{"compound": "Ti(N(CH3)2)4 adsorbed on Si-terminated C54-TiSi2(111) precovered with 3.9 N(CH3)2 per nm²", "system": "in-plane cell area 1.82 nm²", "method": "rev-vdW-DF2", "remark": "the search may have missed a lower arrangement of the layer", "maximum Ti–N bond distance in the adsorbate [Å]": 1.94, "adsorbate C–N bond length [Å]": 1.45}